Calculated properties

orthorhombic ScFeO3 [Amm2] by r²SCAN (remark: not the ground state) -> cell volume per atom 12.9 Å3/atom
cubic K3SeO4H [P-43m] by PBEsol -> cell volume per atom 19.2 Å3/atom